First-principles data

Within PET-OMat-S (machine-learned potential), Al2ZnNi3 in P4/mmm is found to have an average volume per atom of 12.0 Å³ per atom.
CdCuLaAs2 in P3m1 was studied in HSE06 hybrid DFT, where its average volume per atom equals 23.3 Å³ per atom.